With r²SCAN+D4, we obtain for Bi2GeSe4 (R-3m, rhombohedral) a V/N of 27.9 Å3/atom. With DFT-r2SCAN, we obtain for Ta4B3 (Pmmn, orthorhombic) a V/N of 12.2 Å3/atom. Calculations on the (11-1) surface of Sr2DyOsO6 (C2/m) with DFT-r2SCAN yield an E_surf of 1.28 J/m2. With DFT-r2SCAN, we obtain for Cs5Au5HgBi4 (C2/m, monoclinic) a magnetization M of 0.00 Bohr magnetons per atom. Calculations on Ta3Fe2Si (C2/m, monoclinic) with DFT-r2SCAN yield a formation energy of -0.35 eV/atom. With HSE06+D3, we obtain for CoMoF7 (P-1, triclinic) a theoretical smallest direct gap of 1.81 eV and a mass density of 3.93 g/cc. With r²SCAN+U, we obtain for 6H-CsMnF3 a V/N of 17.0 Å3/atom. With r²SCAN+U, we obtain for Co2MnSiO6 (P2/c) a formation energy of -1.99 eV/atom. Calculations on MgAl3GeN5 (Pmn21, orthorhombic) with DFT-r2SCAN yield a magnetization M of 0.00 Bohr magnetons per atom. Calculations on the (10-12) surface of Cr2GeC MAX phase (P63/mmc) with DFT-r2SCAN yield an E_surf of 1.65 J/m2. Calculations on SrNi5Si3 (Cmcm, orthorhombic) with DFT-r2SCAN yield a magnetization M of 0.00 Bohr magnetons per atom. Calculations on Cu3AlTe4 (213) (I-42m, tetragonal) with r²SCAN+rVV10 yield an E_surf of 0.55 J/m2.